Hf5Ti5Ge6 in Amm2 by r²SCAN -> mean Hf Bader volume 16.9 Å³, mean Ti Bader volume 11.4 Å³, mean Ge Bader volume 22.7 Å³
tetragonal MgZr₂Ru₅B₂ in P4/mbm, tetragonal by r²SCAN -> mean Mg Bader volume 5.0 Å³, mean Zr Bader volume 12.5 Å³, mean Ru Bader volume 18.1 Å³, mean B Bader volume 7.7 Å³
Rh2PdSn2 in P4/mbm by r²SCAN -> mean Rh Bader volume 17.6 Å³, mean Pd Bader volume 19.1 Å³, mean Sn Bader volume 15.8 Å³
Sr5Si2P6 in Pbam by r²SCAN+rVV10 -> mean Sr Bader volume 19.0 Å³, mean Si Bader volume 12.3 Å³, mean P Bader volume 33.6 Å³
orthorhombic ZrAuGaSn in Pmmm, orthorhombic by r²SCAN -> mean Zr Bader volume 15.1 Å³, mean Au Bader volume 23.1 Å³, mean Ga Bader volume 17.8 Å³, mean Sn Bader volume 21.1 Å³
orthorhombic Zr₄PtN₂ in Cmcm, orthorhombic by r²SCAN -> mean Zr Bader volume 14.0 Å³, mean Pt Bader volume 27.9 Å³, mean N Bader volume 13.2 Å³
tetragonal Rb₂TlMn₂F₇ in I4/mmm, tetragonal by r²SCAN+U -> mean Rb Bader volume 25.3 Å³, mean Tl Bader volume 25.8 Å³, mean Mn Bader volume 9.6 Å³, mean F Bader volume 14.8 Å³
orthorhombic K₃InP₂ in Ibam, orthorhombic by r²SCAN+rVV10 -> mean K Bader volume 24.6 Å³, mean In Bader volume 20.9 Å³, mean P Bader volume 45.0 Å³
monoclinic C₁₂H₁₂N₂S₂ in P2₁, monoclinic by r²SCAN+rVV10 -> mean C Bader volume 10.6 Å³, mean H Bader volume 6.3 Å³, mean N Bader volume 15.8 Å³, mean S Bader volume 24.6 Å³
monoclinic Ca₂CrTaO₆ in P2₁/m, monoclinic by r²SCAN+U -> mean Ca Bader volume 11.4 Å³, mean Cr Bader volume 7.7 Å³, mean Ta Bader volume 8.8 Å³, mean O Bader volume 12.7 Å³
monoclinic Y₃AmS₆ in P2₁/m, monoclinic by r²SCAN -> mean Y Bader volume 14.5 Å³, mean Am Bader volume 20.1 Å³, mean S Bader volume 28.8 Å³
orthorhombic SrTaO₂N in C222₁, orthorhombic by r²SCAN -> mean Sr Bader volume 15.9 Å³, mean Ta Bader volume 9.3 Å³, mean O Bader volume 12.9 Å³, mean N Bader volume 14.3 Å³
Ca2Pd2Ga in Immm by r²SCAN -> mean Ca Bader volume 14.6 Å³, mean Pd Bader volume 27.7 Å³, mean Ga Bader volume 22.9 Å³
triclinic Mn(CO₃)(O₂) in P1, triclinic by r²SCAN+U+rVV10 -> mean Mn Bader volume 10.0 Å³, mean C Bader volume 3.0 Å³, mean O Bader volume 14.5 Å³
ZrNi12 in I4/mmm by r²SCAN -> mean Zr Bader volume 13.1 Å³, mean Ni Bader volume 11.3 Å³
tetragonal Ti₂Nb₂Ni₂C in I4̄m2, tetragonal by r²SCAN -> mean Ti Bader volume 10.2 Å³, mean Nb Bader volume 15.0 Å³, mean Ni Bader volume 16.6 Å³, mean C Bader volume 11.7 Å³
V4Cr2Ga3N3 in C2/c by r²SCAN -> mean V Bader volume 9.5 Å³, mean Cr Bader volume 10.3 Å³, mean Ga Bader volume 17.4 Å³, mean N Bader volume 9.7 Å³
tetragonal Co₄PdPt₅ in P4/mmm, tetragonal by r²SCAN -> mean Co Bader volume 9.9 Å³, mean Pd Bader volume 14.2 Å³, mean Pt Bader volume 16.6 Å³
orthorhombic SrMgSn in Pnma, orthorhombic by r²SCAN -> mean Sr Bader volume 21.8 Å³, mean Mg Bader volume 9.4 Å³, mean Sn Bader volume 57.7 Å³
orthorhombic BaSr₂Fe₂N₄ in Immm, orthorhombic by r²SCAN -> mean Ba Bader volume 27.2 Å³, mean Sr Bader volume 18.5 Å³, mean Fe Bader volume 17.2 Å³, mean N Bader volume 17.5 Å³
hexagonal Sc₃Ir₂PdAl₃ in P6̄2m, hexagonal by r²SCAN -> mean Sc Bader volume 10.7 Å³, mean Ir Bader volume 32.2 Å³, mean Pd Bader volume 30.8 Å³, mean Al Bader volume 9.1 Å³
orthorhombic Sc₂Zn in Cmcm, orthorhombic by r²SCAN -> mean Sc Bader volume 15.2 Å³, mean Zn Bader volume 28.0 Å³
tetragonal AgSn₃Te₄ in I4/mmm, tetragonal by r²SCAN+rVV10 -> mean Ag Bader volume 21.9 Å³, mean Sn Bader volume 24.3 Å³, mean Te Bader volume 35.2 Å³
Nb2Ru in P-3m1 by r²SCAN -> mean Nb Bader volume 14.8 Å³, mean Ru Bader volume 19.5 Å³